DFT results

r2SCAN predicts that cleavage along a (111) plane doped with S at Si sites in Si (Fd-3m) (S coverage 1.95 atoms nm⁻² or 1 per 4 primitive 1×1 cells, no net cell charge, cleavage through a 2.36 Å interlayer gap) (remark: on a k-mesh that may miss the band edges) has a theoretical band gap (at a rigid opening of 2.2 Å) of 0.01 eV.